## trigonal RuCoNiSi6 (P3m1, trigonal), +0.75% (0001) biaxial strain
DFT (LDA) results
remark: doubtful
total energy per atom referenced to zero strain: 1.310 meV/atom
mean in-plane stress σ_∥ (positive = tensile): 2.422 GPa

## Ge9Si (I-4m2), +2.4% biaxial strain in the (001) plane, other dimensions held
Tersoff (force field) results
total energy per atom referenced to zero strain: 14.16 meV/atom
mean in-plane stress σ_∥ (positive = tensile): 4.013 GPa

## trigonal W3Mo5N8 (P3m1, trigonal), (0001) biaxial strain, ε_∥ = +3%, ε_⊥ = 0
DFT-PBE results
total energy per atom referenced to zero strain: 36.82 meV/atom
mean in-plane stress σ_∥ (positive = tensile): 18.82 GPa

## trigonal TiSiC2 (P3m1, trigonal), uniaxial strain ∥ [0001]: -3%
DFT-PBE results
total energy per atom referenced to zero strain: 9.940 meV/atom
tension-positive uniaxial stress: -8.744 GPa

## Ge2SSe, 2D sheet, ε_biax = -1.2% in plane
DFT-PBE results
total energy per atom referenced to zero strain: 2.337 meV/atom
avg. in-plane σ_2D (tension > 0): -0.663 N/m

## monoclinic PdAu3Sn2 (C2/m, monoclinic), (001) biaxial strain, ε_∥ = +1.5%, ε_⊥ = 0
PET-MAD-S 1.6 (machine-learned potential) results
total energy per atom referenced to zero strain: 5.376 meV/atom
mean in-plane stress σ_∥ (positive = tensile): 2.696 GPa

## Li2MnN2 (P-3m1), +0.75% uniaxial strain along [1-100]
PET-OMat-S (machine-learned potential) results
total energy per atom referenced to zero strain: 0.457 meV/atom
tension-positive uniaxial stress: 2.325 GPa

## Co2Ni2GeSi3 (Pm), -1.5% biaxial strain in the (001) plane
SevenNet-0 (machine-learned potential) results
total energy per atom referenced to zero strain: 2.848 meV/atom
mean in-plane stress σ_∥ (positive = tensile): -2.440 GPa

## tetragonal SnGe (I-4m2, tetragonal), +0.8% (001) biaxial strain
PET-MAD-S 1.6 (machine-learned potential) results
total energy per atom referenced to zero strain: 0.836 meV/atom
mean in-plane stress σ_∥ (positive = tensile): 0.574 GPa

## trigonal Al3PAs2 (P3m1, trigonal), (0001) biaxial strain, ε_∥ = +2.4%, ε_⊥ = 0
DFT-PBEsol results
total energy per atom referenced to zero strain: 14.06 meV/atom
mean in-plane stress σ_∥ (positive = tensile): 4.099 GPa

## Cd2STe (P3m1), +1.5% biaxial strain in the (0001) plane
PBE+D4 results
total energy per atom referenced to zero strain: 2.877 meV/atom
mean in-plane stress σ_∥ (positive = tensile): 1.083 GPa

## cubic LaAlO3 (Pm-3m), +4.5% biaxial strain in the (111) plane
DFT-PBE results
total energy per atom referenced to zero strain: 55.07 meV/atom
mean in-plane stress σ_∥ (positive = tensile): 16.47 GPa

## wurtzite GaP, +2% (10-10) biaxial strain
vdW-DF-cx results
total energy per atom referenced to zero strain: 8.607 meV/atom
mean in-plane stress σ_∥ (positive = tensile): 3.255 GPa

## rhombohedral InGaBi2 (R3m, rhombohedral), -0.8% (0001) biaxial strain
PET-MAD-S 1.6 (machine-learned potential) results
total energy per atom referenced to zero strain: 1.148 meV/atom
mean in-plane stress σ_∥ (positive = tensile): -0.656 GPa

## Al, ε = +2% along [111], all other strain components zero
EAM (force field) results
total energy per atom referenced to zero strain: 2.490 meV/atom
tension-positive uniaxial stress: 2.434 GPa

## tetragonal TiNbCo4Al2 (P-4m2, tetragonal), +1% (001) biaxial strain
DFT-PBE results
total energy per atom referenced to zero strain: 1.886 meV/atom
mean in-plane stress σ_∥ (positive = tensile): 2.507 GPa